r2SCAN meta-GGA gives vanadium in an interstitial position in hexagonal AlCTi₂ (space group P6₃/mmc, no. 194) a local magnetic moment on V of 2.06 μ_B, a defect relaxation volume of 11.7 Å³, a closest V-Al contact of 2.39 Å and a closest V-Ti contact of 2.61 Å.